{"formula": "Bi2CdO6", "sg": "C2/m", "xc": "BEEF-vdW", "remark": "doubtful: the average over energy may be far from the value at the Fermi level itself, and can even change the other way", "DOS within ~0.2 eV of EF [states/eV per atom]": 0.365}
{"formula": "CuCoCl3I", "sg": "P1", "xc": "PBEsol", "DOS within ~0.2 eV of EF [states/eV per atom]": 0.766, "spin polarisation near the Fermi level [%]": -71.95, "maximum spin magnetic moment on a single atom [μB]": 2.457}
{"formula": "Ga2Ni2Se5", "sg": "P-3m1", "xc": "rVV10", "DOS within ~0.2 eV of EF [states/eV per atom]": 0.505, "Hill-averaged shear modulus GH [GPa]": 21.01, "isotropic Young's modulus in the Voigt–Reuss–Hill (VRH) scheme [GPa]": 54.67, "C11 [GPa]": 100.2, "C12 [GPa]": 37.00, "C13 [GPa]": 21.92}
{"formula": "Pt4MgGa5", "sg": "Cm", "case": "+2% uniaxial strain along [001]", "xc": "PBEsol", "DOS within ~0.2 eV of EF [states/eV per atom]": 0.263, "strain energy [meV atom⁻¹]": 2.455, "uniaxial stress (+ tensile, − compressive) [GPa]": 2.386}